First-principles data

gas-phase reaction NCCHO → HCN + CO / ωB97M(2)//PBE0-D3(BJ) (remark: not checked against measurements) / enthalpy of reaction at 298 K -32.0 kJ/mol